DFT results

Task: estimate the r2SCAN+rVV10 result for a slab model of the tetragonal Hf0.5Zr0.5O2 (101) surface (P42/nmc, free-standing, 5 cation layers) (Miller indices referred to a 3.6 × 3.6 × 5.2 Å cell, alternating Hf and Zr planes, 4 HF adsorbed per 45 Å² cell on each surface) (remark: not checked against measurements; it may have no barrier to the lower form; sensitive to the arrangement of H; only metastable).
Answer: absolute vacuum-level difference between the two surfaces 0.22 eV